At the HSE06 hybrid DFT level, the (1 0 0) facet of TaIrNiZn (I4̄m2, tetragonal) (slab thickness = 7.8 Å) shows a work function of 4.7 eV.
According to r2SCAN meta-GGA, the (010) surface of SmOF (Pnma) (3.7 Å film) has a total magnetic moment per atom of 1.7 μ_B/atom.